DFT results

compound  space group  system  functional  remark  result
KLaSn2O6  Fm-3m  -  LDA+U  doubtful  directional harmonic mean hole mass ⟨1/mh*⟩⁻¹ 1.066 m_e
CrOBr  -  free-standing 2D crystal  DFT-LDA  -  maximum local spin moment 2.586 μB
SrPbSiGeO6  No. 47  biaxially strained by +1.5% in the (001) plane  GW (G0W0@PBE)  -  calculated Eg 2.04 eV
Fe3Co2Ni7  Pmmm  -2% biaxial strain in the (001) plane  GGA-PBE  -  a-axis lattice constant 3.441 Å; unit cell dimension b 3.523 Å; unit-cell parameter c 10.77 Å; mass density 8.859 g/cc; average nearest-neighbor distance 2.462 Å; shortest Fe–neighbor distance in the first coordination shell 2.462 Å
Na7Cr5O12  C2/m  -  PBE+U  -  net spin moment 0.54 μB per atom
K2PdPbO4  No. 119  lattice parameters set to Ag2PdPbO4 values  LAK  -  electronic density of states near the Fermi level (within about 0.2 eV) 0.279 states/eV per atom
PdPtSe2S2  -  free-standing 2D crystal, uniaxial strain of +2.25% parallel to the shortest primitive vector  PET-OMAD-S+D3(BJ) (machine-learned potential)  -  lowest optical phonon frequency at Γ (imaginary shown as negative) 95.19 cm-1
tetragonal SrTiO3  No. 140  uniaxial strain ε = -1.5% along [001]  rigid-ion Morse (force field)  doubtful  ΔE vs. the undeformed cell 1.561 meV per atom; applied uniaxial stress (σ > 0 for tension) -2.784 GPa
NaCO2  P21/c  +0.5% uniaxial strain along [010]  HSE06@PBE  -  calculated Eg 5.20 eV
TaAl5  No. 182  -  PET-MAD-S 1.6 (machine-learned potential)  -  formation energy per atom -0.21 eV/atom
Sc4AlN5  No. 166  -  SevenNet-0+D3(BJ) (machine-learned potential)  -  shear modulus (VRH average) 116.9 GPa; Young's modulus E in the Hill approximation 301.4 GPa; elastic stiffness c11 385.7 GPa; elastic stiffness c12 169.2 GPa; elastic stiffness c13 155.1 GPa; elastic stiffness c33 419.1 GPa
SnGe2C3  No. 8  -  DFT-LDA  -  directional harmonic mean hole mass ⟨1/mh*⟩⁻¹ 0.327 m_e
Y3InN4  No. 65  -  r2SCAN meta-GGA  -  mean atomic volume 14.2 Å3/atom
AlZrCN  No. 123  biaxially strained by +0.75% in the (001) plane  GGA-PBE  -  mean atomic volume 11.4 Å3/atom
Ta2WRu  No. 123  uniaxial strain ε = +3% along [110]  PET-OMat-S (machine-learned potential)  -  ΔE vs. the undeformed cell 11.99 meV per atom; applied uniaxial stress (σ > 0 for tension) 7.755 GPa
ScInN2  Pmm2  -  SCAN  -  electron effective mass 0.29 m_e